First-principles data

SrLaAgS$_3$ (space group Cmcm, orthorhombic) by r2SCAN+rVV10 → occupation n_4d per Ag atom 9.8, silver 4d band centre (filled states only, valence band top at zero) -3.68 eV, occupation n_5d per La atom 1.9, occupation n_4f per La atom 0.2, lanthanum 4f band centre (filled states only, valence band top at zero) -1.20 eV, occupation n_3p per S atom 5.0